* TaNb$_{12}$Al$_{3}$ in Pmmm: Ziman's formula (on r2SCAN's electron-phonon coupling, with PBEsol's spin-orbit correction) temperature coefficient of the phonon-limited resistivity at 300 K 0.358 % per K